Simulation summary

## V5CN4 [R-3m], at 3 GPa
DFT (r2SCAN) results
relative volume change: -0.894 %

## α-AlF3 [#167], at 8 GPa
DFT (PBE) results
relative volume change: -15.11 %

## GeSiO4 [P63mc], at 20 GPa
DFT (PBEsol) results
relative volume change: -10.87 %

## TiBiFe2O6 [#146], at 6 GPa
DFT (PBEsol) results
remark: not the ground state
relative volume change: -3.622 %

## CuSnAl2S5 [#156], at 2 GPa
rev-vdW-DF2 results
relative volume change: -3.557 %

## GaInNAs [R3m], at 2 GPa
rVV10 results
relative volume change: -3.608 %

## tetragonal AgGaS2, at 2 GPa
DFT (PBEsol) results
relative volume change: -2.564 %

## GeBi2Te4 [R-3m], at 8 GPa
rVV10 results
relative volume change: -13.65 %